Calculated properties

Formula  Symmetry  System  Method  Remark  Result
zinc-blende ZnS(110) with one H$_2$S per top-layer Zn, one third dissociated to SH + H  -  surface S atom (bonded to H, and to 2 O of the adsorbate; 0.9 Å above the adsorbate-free surface's top heavy atom) beside reacted O3 (split into HO2 (with H from the slab, on S) and HOS (with SH from the slab, on Zn)), coverage = 0.82/nm2  r²SCAN on r²SCAN+rVV10 geometries  the surface is metastable, as it has a lower form; other products may be lower  Bader charge on S in the ground state 1.85 e
4H-SiC  P6$_3$mc  pair made of carbon on the silicon site and sulfur on the carbon site, 4H polytype, charge 0, on the C site with 4 Si at 1.88 to 1.90 Å and the Si site with 4 C at 1.88 to 1.89 Å, atom: S with 3 Si at 2.13 to 2.14 Å and 1 C at 2.65 Å, part of the defect  r²SCAN  -  ground-state Bader charge of S -1.49 e
beta-Ga2O3  C2/m  N on O's site next to S on O's site, charge +3, on the O site with 3 Ga at 1.84 to 1.94 Å, atom: S with 1 N at 1.62 Å, 1 O at 1.66 Å and 2 Ga at 2.36 to 2.46 Å, part of the defect  r²SCAN  -  ground-state Bader charge of S 0.93 e